Calculations on NiPt4 (C2/m, monoclinic) with optB86b-vdW yield a net magnetization of 0.3 μB/atom.
Calculations on Rh4CuAl5 (P-6m2) (on the lattice of Ag4CuAl5) with MS-PBEl yield a density of states within about 0.2 eV of the Fermi energy of 0.649 states/eV per atom.